DFT results

Al₃Zr₃C₅ (P6₃/mmc, no. 194), F interstitial (Fᵢ); PBEsol; ΔV_rel(F_i) 7.5 Å³; change in total magnetization of the cell upon insertion of one F atom 0.00 μ_B